DFT results

Task: estimate the r²SCAN result for Ba3S2Te in P-3m1.
Answer: volume per atom 36 A^3/atom